compound & space group & case & functional & remark & result \\
\hline
CaPtSi & P213 & (001) surface, 12.6 Å film & r2SCAN+SOC & doubtful: it includes the strain energy of another functional's geometry & γ$_{surf}$ 1.38 J/m² \\
tetragonal MgLa$_{2}$Zn$_{4}$Si$_{3}$ & P$\bar{4}$m2 & - & r2SCAN-L & - & formation energy from the elements -0.43 eV/atom \\
In2TeS4 & C2/m & - & HSE06+D3 & - & crystal density 4.204 g/cm3; mean distance to the closest neighbouring atom 2.469 Å; cell parameter a 12.57 Å; cell length b 3.887 Å; length of lattice vector c 9.548 Å; conventional unit-cell parameter β 124.7 degrees \\
trigonal MgRh$_{3}$In$_{2}$ & P$\bar{3}$m1 & - & r2SCAN meta-GGA & - & cell parameter a 4.481 Å; length of lattice vector c 5.474 Å; crystal density 9.813 g/cm3; mean distance to the closest neighbouring atom 2.717 Å; smallest interatomic separation 2.707 Å \\
monoclinic Ta$_{7}$NbC$_{4}$ & Pm & - & LAK & - & density of electronic states g(E) within roughly 0.4 eV on either side of the Fermi level 0.216 states/eV per atom \\
Hg2Zn3S5 & Cm & Ga substituting for Zn (site 3 of 3), 1 in 9 & HSE06 hybrid DFT & doubtful: it includes the strain energy of another functional's geometry & substitution energy 1.33 eV \\
monoclinic Ba$_{2}$GeTe$_{5}$ & Cm & - & DFT (PBEsol) & - & density of electronic states g(E) within roughly 0.4 eV on either side of the Fermi level 0.167 states/eV per atom \\
InGa4P3NSb & Cm & - & HSE06 hybrid DFT & - & theoretical E$_{gap}$ 0.00 eV \\
CrPd4Au4 & I4/mmm & - & DFT (PBEsol) & not the ground state & stiffness matrix element C13 163.9 GPa; stiffness matrix element C33 227.0 GPa; stiffness matrix element C44 77.55 GPa; highest spin magnetic moment among all atomic sites 3.172 μB; VRH Poisson's ratio 0.365; aggregate compressional wave velocity V$_{P}$ 4.118 km/s \\
(0001)-oriented hexagonal Co$_{2}$Sn$_{3}$ surface & P6$_{3}$/mmc & slab thickness = 12.6 Å & OFR2 & doubtful: it includes the strain energy of another functional's geometry & γ$_{surf}$ 0.85 J/m² \\
(10$\bar{1}$0)-oriented hexagonal Ti$_{3}$Sn surface & - & slab thickness = 5.1 Å & BEEF-vdW & - & work function 4.55 eV \\
VMo & - & (001)-cut slab, around 12 Å thick, {100} surface in the parent cubic setting, substitutional Cr on the outermost Mo sites & PBEsol+SOC & doubtful & density of electronic states g(E) within roughly 0.2 eV on either side of the Fermi level 0.986 states/eV per atom; highest spin magnetic moment among all atomic sites 2.061 μB; maximum absolute site-resolved orbital moment m$_{orb}$ 0.022 μB \\
(100)-oriented monoclinic Mg$_{3}$Rh$_{2}$Zn$_{4}$ surface & C2/m & slab thickness = 12.5 Å & r2SCAN meta-GGA & - & work function 3.80 eV \\
(11$\bar{2}$0)-oriented hexagonal MgZnGa surface & P$\bar{6}$m2 & slab thickness = 13.0 Å & HSEsol & - & work function 4.30 eV \\
tetragonal BaMgPF & P4/nmm & neutral point defect V$_{\mathrm{P}}$, simulation box of 64 atoms & HSE06 hybrid DFT & - & theoretical widest DOS gap near the Fermi level E$_{F}$ 1.683 eV; highest spin magnetic moment among all atomic sites 0.009 μB \\
chalcopyrite ZnSiAs$_{2}$ & I$\bar{4}$2d & point defect Mn$_{\mathrm{Zn}}$, 1 out of 10 & DFT (PBEsol) & - & substitution energy 1.10 eV \\
tetragonal Cu$_{2}$PS$_{4}$ & I$\bar{4}$2m & - & r2SCAN meta-GGA & - & formation energy from the elements -0.35 eV/atom \\
In6CPN & P-1 & - & OFR2 & doubtful: it includes the strain energy of another functional's geometry & formation energy from the elements 0.25 eV/atom \\
monoclinic Ge$_{7}$Si$_{7}$C$_{2}$ & Cm & neutral point defect V$_{\mathrm{Ge}}$ (site 3 of 7), relative to the pure elements, supercell of 32 atoms & r2SCAN meta-GGA & doubtful: a label or description may not fit the structure that was computed & energy of formation 1.70 eV \\
(110)-oriented monoclinic Pt$_{2}$Ni$_{3}$Al$_{5}$ surface & P2/m & slab thickness = 5.4 Å & r2SCAN meta-GGA & - & density of electronic states g(E) within roughly 0.2 eV on either side of the Fermi level 0.486 states/eV per atom \\
Rb$_{3}$NiO$_{2}$ & - & (100)-cut slab, approximately 9 Å thick & HISS & - & net magnetization 0.17 μB per atom \\
tetragonal YScIn$_{2}$N$_{4}$ & P4mm & - & DFT (PBEsol) & without LO-TO splitting & ω$_{max}$(Γ) 607 cm^-1 \\
(100)-oriented CrB-type TiB surface & - & slab thickness = 6.5 Å & PET-MAD-S 1.6 (machine-learned potential) & - & γ$_{surf}$ 3.68 J/m² \\
Zn3S2Se & Pm & neutral Zn vacancy (site 6 of 6), 24-atom cell, from the pure elements & DFT-LDA & doubtful: it includes the strain energy of another functional's geometry & energy of formation 3.92 eV \\
monoclinic Sr$_{3}$Pt$_{8}$Zn & Cm & neutral point defect V$_{\mathrm{Sr}}$ (next to 12 Pt and 4 Sr), simulation box of 36 atoms & SOGGA11 & - & density of electronic states g(E) within roughly 0.4 eV on either side of the Fermi level 0.515 states/eV per atom \\
rhombohedral Mn$_{2}$Ni$_{3}$Ge & R$\bar{3}$m & neutral point defect O$_{\mathrm{i}}$, simulation box of 24 atoms & HSEsol & - & density of electronic states g(E) within roughly 0.4 eV on either side of the Fermi level 0.343 states/eV per atom; degree of spin polarisation around E$_{F}$ -21.25 %; total magnetic moment per cell 38.75 μB; highest spin magnetic moment among all atomic sites 4.238 μB \\
monoclinic YTlP$_{2}$Se$_{6}$ & P2$_{1}$ & point defect Cl$_{\mathrm{Se}}$ (site 6 of 6), Cl doping level: 4.17% & r2SCAN meta-GGA & - & total magnetic moment per cell 1 μB; highest spin magnetic moment among all atomic sites 0.199 μB \\
tetragonal NbRu$_{2}$Fe & P4/mmm & - & HSE06 hybrid DFT & - & density of electronic states g(E) within roughly 0.2 eV on either side of the Fermi level 0.249 states/eV per atom; degree of spin polarisation around E$_{F}$ -19.30 %; highest spin magnetic moment among all atomic sites 3.669 μB \\
Ba3Ti2PbO9 & P-3m1 & N substituting for O (next to 2 Ti), 1 in 18 & SOGGA & - & theoretical widest DOS gap near the Fermi level E$_{F}$ 0.937 eV; theoretical energy of the lowest unoccupied state relative to the highest occupied state 0.000 eV \\
rhombohedral Zn$_{3}$S$_{2}$Te & R3m & point defect Mg$_{\mathrm{Zn}}$ (next to 3 S and 1 Te), 1 out of 12 & DFT (PBEsol) & - & theoretical widest DOS gap near the Fermi level E$_{F}$ 0.416 eV; theoretical energy of the lowest unoccupied state relative to the highest occupied state 0.416 eV \\
GeSi2 & Pmna & neutral Ge interstitial, 24-atom cell & HSE06 hybrid DFT & - & theoretical energy of the lowest unoccupied state relative to the highest occupied state 0.000 eV \\
tetragonal Rb$_{2}$CuAuI$_{6}$ & I4/mmm & - & PET-OMat-S (machine-learned potential) & - & formation energy from the elements -0.79 eV/atom \\